Calculated properties

According to WC, LiAu3 in Pm-3m, #221 (remark: doubtful) has a density of states within about 0.2 eV of the Fermi level of 0.253 states/eV per atom.